According to PBEsol, S substituting for Co at the Σ5 (310)[001] symmetric tilt grain boundary in fluorite CoSi2 (1.12 solute atoms per nm²) (remark: not checked against measurements; a lower structure may exist; a lower, rearranged form isn't counted) has a segregation energy relative to the equivalent site in bulk CoSi₂ (negative if bound), most stable site of -0.41 eV.